Calculated properties

HSE06 on r2SCAN+rVV10 geometries predicts that antipolar Pbca-ZrO$_{2}$ with 3.12% of the host cations replaced by gallium and 3.12% by tantalum (σ = 0, single SQS configuration, Zr$_{30}$GaTaO$_{64}$) (remark: not checked against measurements) has a highest occupied level relative to that of the polar Pca2_1 phase, aligned at the anions of -0.09 eV and a conduction band edge relative to that of the polar Pca21 phase, with levels aligned at the anions of -0.14 eV.

binary-encounter-Bethe (BEB) theory on Hartree-Fock orbitals with an ωB97M-V threshold gives gaseous PO2Br (name: bromodioxophosphorus) (remark: not checked against measurements) a total electron-impact ionization cross section at 100 eV of 7.98 Å², a total electron-impact ionization cross section at 200 eV of 6.59 Å², a total electron-impact ionization cross section at 500 eV of 3.99 Å² and a total electron-impact ionization cross section at 1000 eV of 2.44 Å².

hybrid DFT (HSE06) predicts that Va$_\text{O}$-Va$_\text{O}$ in baddeleyite (zirconium oxide) (charge -1, spin 1/2, on the O site with 4 Zr at a mean 2.21 Å and the O site with 4 Zr at a mean 2.21 Å, about Ci symmetry, nucleus: Zr with 6 O at 2.05 to 2.26 Å, 3.46 Å from the atom with the most spin, mean of 2 alike) (remark: hardly checked against measurements for such a metal; much of the isotropic part may be the PAW potential's error; the isotropic part is numerically unsure by about 3 MHz; the orbital term is left out, and may be large; the isotropic part lacks core polarization) has an A(⁹¹Zr) principal value (smallest in magnitude) of -0.05 MHz, a ⁹¹Zr principal hyperfine coupling constant of intermediate magnitude of 0.75 MHz and a largest-magnitude principal value of the ⁹¹Zr hyperfine tensor of -4.34 MHz.

LAK on r2SCAN geometries gives an O atom (bonded to 3 Ga; 3.25 Å from the defect) at interstitial H (charge +1; as a hydroxyl; nearest metals Ga at 2.4 Å, Ga at 2.6 Å, Ga at 2.6 Å, Ga at 2.8 Å and Ga at 3.4 Å) in amorphous ternary oxide containing gallium and zinc in a mole ratio of 5 to 1 (remark: such values missed their lab check; a learned potential made the glass; includes a lasting rearrangement of the glass) a ¹⁷O quadrupolar coupling constant C_Q of 3.96 MHz.

HSE06 on r2SCAN geometries predicts that a Zn atom (neighbours O at 1.93, 1.94 and 2.06 Å; nearest metal Zn at 2.86 Å; 1.97 Å from the defect) at an O vacancy (charge +1; the missing O was bonded to 1 Ga and 2 Zn; nearest metals Ga at 1.8 Å, Zn at 2.0 Å, Zn at 2.2 Å, Zn at 3.0 Å and Ga at 3.6 Å) in a-InGaZnO$_{4}$ (low density, 5.24 g/cc) (remark: a learned potential made the glass; this form is never the stable one in HSE06) has a s contribution to the local spin moment in the PAW sphere of 0.031 electrons, a p component of the local spin magnetization in the PAW sphere of 0.031 electrons and a l = 2 spin population in the atom's PAW augmentation sphere of 0.006 electrons.

transition-state theory on HSE06-D3(BJ)//r2SCAN+rVV10 predicts that the reaction Sb (second layer) + Ge (top layer) → Sb (top layer) + Ge (second layer) (direct exchange between the top two layers; the two bonded atoms swap places directly, with no adatom or vacancy to help) on clean Si(001)-2×1 whose outermost atomic layer is Ge (surface cell area 2.36 nm²) (remark: not checked against measurements) has a log10[k(400 °C)/s⁻¹] of 3.1, a log10[k(600 °C)/s⁻¹] of 5.5, a log10[k(800 °C)/s⁻¹] of 7.0 and a log10[k(1000 °C)/s⁻¹] of 8.0.

transition-state theory on optB88-vdW//r2SCAN+rVV10 predicts that the reaction Hf(OtBu)4 → Hf(OtBu)3* + OtBu* (Hf(OtBu)4 = tetrakis(tert-butoxo)hafnium) at a full inhibitor layer of butanethiol (bound by BuSH → C4H9S* + ½ H2; 5.7 per nm²), less one molecule per cell, on bare Ru(0001) slab (1.57 nm² supercell, gas pressure 10 Pa) (remark: not checked against measurements; from a constrained structure, not a true saddle; the final products' energy is unknown; the inhibitors move aside, over an unknown barrier; with estimated vibrations) has a common logarithm of the net per-site reaction rate in s⁻¹ at 150 °C, competition from other reactions ignored of -69.6, a common logarithm of the net per-site reaction rate in s⁻¹ at 250 °C, competition from other reactions ignored of -57.3 and a common logarithm of the net per-site reaction rate in s⁻¹ at 350 °C, competition from other reactions ignored of -48.9.

hybrid DFT (HSE06) gives Si$_\text{i}$ in alpha-stannous oxide (remark: an unsure finite-size correction; a lower state may be missing; a less sure level; this method missed its lab check) an ε(0/+1) − E$_{v}$ of 0.32 eV and an E$_{c}$ − ε(0/+1) of 0.03 eV.

r2SCAN-D4//ωB97X-D3(BJ) predicts that the gas-phase dissociative ionization e⁻ + Sb(SiMe3) → Sb + SiMe3⁺ + 2 e⁻ (remark: not checked against measurements) has a thermodynamic energy threshold E$_{thr}$ at 0 K of 8.55 eV.

scalar-relativistic ωB97M-V predicts that an isolated neutral He–Ta atom pair (lowest state identified, atoms colliding head-on, vs. initial relative kinetic energy) (remark: not checked against measurements; lacks spin-orbit coupling, which matters here) has a closest-approach distance at 1 eV of 1.711 Å, a closest-approach distance at 3 eV of 1.431 Å, a closest-approach distance at 10 eV of 1.168 Å, a closest-approach distance at 30 eV of 0.924 Å and a closest-approach distance at 100 eV of 0.665 Å.

RPBE//rev-vdW-DF2 predicts that the reaction Mo(NH)F2* → Mo(NH)F* + F* on Mo/N-terminated β-Mo2N(001) (remark: this method puts whole depositions too far uphill) has a reaction energy for separately adsorbed reactants and products of 0.00 eV.

DFT (r2SCAN) gives wurtzite AlN containing 8.33 at.% gadolinium relative to total cations ((0001) film, in-plane biaxial strain +1%, a single quasi-random Al$_{44}$Gd$_{4}$N$_{48}$ configuration) (remark: not checked against measurements) an a-axis lattice parameter of 3.204 Å and a unit-cell edge c of 5.009 Å.

LDA on r2SCAN geometries predicts that shear displacement of 1/3[1$\bar{1}$00] across the (0001) slip plane in hexagonal CdS (cadmium(II) sulfide) (space group P6$_{3}$mc) (glide set, ε$_{∥}$ = +2% (biaxial, in the slip plane, tension positive)) (remark: not checked against measurements) has an unstable SFE with out-of-plane relaxation only of 663 mJ/m² and a generalized stacking fault energy (GSFE) at the end of the slip path, relaxed only normal to the fault plane of 13.7 mJ/m².

r2SCAN+rVV10 gives a full inhibitor layer of butylphosphonic acid (bound by BuPO3H2 → PC4H10O3* + ½ H2) on bare W(110) slab (1.48 nm² slab cell, inhibitor loading 5.4 molecules/nm²) (remark: its electronic state is in doubt; some protons have moved) a van der Waals surface coverage of 1, a diameter of the largest opening between the molecules of 0.1 Å and a mean molecular height above the surface, measured to the topmost atom of 8.8 Å.

harmonic transition-state theory on RPBE//rev-vdW-DF2 predicts that *SiCH3 → *CH3 + *Si over Cu(111) has a log10 k$_{fwd}$ (s⁻¹) at 200 °C of -5.8, a log10 k$_{fwd}$ (s⁻¹) at 300 °C of -2.5, a log10 k$_{fwd}$ (s⁻¹) at 400 °C of -0.2 and a log10 k$_{b}$ (s⁻¹ per site, unit coverages) at 300 °C of 10.6.

r2SCAN+rVV10 predicts that the etch step (*O)2HfF2 + H2O(g) → (*O)HfF2(OH) + *OH (H2O breaking the Hf-O back bond; once the site has reacted with 1 HF; Hf in place of the reacting Si atom; the site also has a dative bond to *OH) on α-cristobalite SiO$_{2}$(101) at a single-silanol coverage of 4.9 groups/nm² (1.63 nm² supercell) has a ZPE(TS) − ZPE(adsorbed reactant) of -0.04 eV, a ZPE correction to E$_{TS}$ (referenced to the separated reactants) of 0.06 eV, a ZPE correction to the reactant adsorption energy of 0.1 eV and a zero-point energy difference, product minus isolated reactants of 0.07 eV.

DFT-LDA predicts that Ba-doped polar orthorhombic ZrO$_{2}$ (Pca2₁) with Ba on 3.12% of cation sites and charge-compensating vacancies on 1.56% of O sites (coherently strained (111) film, -2% biaxial, disorder represented by one Zr$_{31}$BaO$_{63}$ quasirandom cell, single ferroelectric domain, 1-axis long, 3-axis parallel to the fluorite-referenced polarization) (remark: not checked against measurements) has an elastic constant C$_{11}$ of 414 GPa, an elastic constant C$_{22}$ of 358 GPa, an elastic constant C$_{33}$ of 328 GPa, an elastic constant C$_{23}$ of 117 GPa, an elastic constant C$_{13}$ of 136 GPa and an elastic constant C$_{12}$ of 176 GPa.

r2SCAN+rVV10 gives a surface Al atom (bonded to 6 Ni and 2 Al, and to C and Al of the adsorbate; 0.3 Å above the adsorbate-free surface's top heavy atom) beside intact adsorbed AlEt3 on bare NiAl(110) (coverage 1.08 per nm²) a shortest Al-Ni bond distance of 2.49 Å, a longest Al-Ni bond distance of 2.75 Å, an internuclear distance of the aluminum-aluminum bond of 2.89 Å, a d(Al–C_ads) of 2.19 Å and a d(Al–Al) to the adsorbate of 2.70 Å.

HSE06 ΔSCF on r2SCAN geometries gives F$_\text{N}$-Va$_\text{Ga}$ in GaN (gallium(III) nitride) (charge -1, atom: F with 3 Ga at 2.06 to 2.09 Å, part of the defect) (remark: such values missed their lab check, which had only other elements) a F 1s core-level binding energy shift relative to substitutional F on the N site in charge state +2 of -1.21 eV.

transition-state theory on rev-vdW-DF2//r2SCAN+rVV10 gives MoCl5 adsorbed on a full inhibitor layer of phenol (bound by phenol → C6H5O* + ½ H2; 2.6 per nm²), less one molecule per cell, on bare Mo(110) slab (1.54 nm² surface unit cell) (remark: not checked against measurements; with estimated vibrations) an activation energy of non-dissociative desorption at 400 °C (Arrhenius) of 5.60 eV, a log10 of the rate constant for non-dissociative desorption in s⁻¹ at 250 °C of -36.0, a log10 of the rate constant for non-dissociative desorption in s⁻¹ at 400 °C of -23.9 and a log10 of the rate constant for non-dissociative desorption in s⁻¹ at 550 °C of -16.3.

r2SCAN-D4//ωB97X-D3(BJ) predicts that the vapor-phase elimination of atomic Br from SbCl$_{2}$Br to give SbCl$_{2}$ (remark: not checked against measurements) has a BDE(0 K) of 2.85 eV.

binary-encounter-Bethe (BEB) theory on Hartree-Fock orbitals with an ωB97M-V threshold gives gaseous CoF2(OH) (name: difluoro(hydroxo)cobalt) (remark: not checked against measurements; Hartree-Fock's electronic state may differ from DFT's) a ⟨σ$_{ion}$ v⟩ for Maxwellian electrons at kT_e = 2 eV of 2.1e-17 m³/s, a ⟨σ$_{ion}$ v⟩ for Maxwellian electrons at kT_e = 3 eV of 3e-16 m³/s, a ⟨σ$_{ion}$ v⟩ for Maxwellian electrons at kT_e = 5 eV of 3.2e-15 m³/s and a ⟨σ$_{ion}$ v⟩ for Maxwellian electrons at kT_e = 10 eV of 2.5e-14 m³/s.

LDA on r2SCAN+rVV10 geometries gives a vacuum-separated HfO$_{2}$ (100) slab containing 8 cation planes and constructed from the tetragonal structure (space group P42/nmc) ((a, b, c) = (3.6, 3.6, 5.2) Å for indexing, bare slab in a (1 × 2) simulation cell) (remark: not checked against measurements) an energy of the uncleaved crystal above the bulk monoclinic phase (space group P21/c) of 114.6 meV per cation.

r2SCAN on r2SCAN+rVV10 geometries gives an N atom (bonded to 2 C and Bi; one of 3 alike) of gaseous tris(dimethylamido)bismuth (Bi(NMe2)3) (molecule in vacuo) a ground-state partial charge on N from Bader analysis of -1.24 e, a final-state partial charge on N from Bader analysis, including the charge of the core hole of -1.17 e and a spread of the N 1s initial-state shifts across like atoms (highest minus lowest) of 0.08 eV.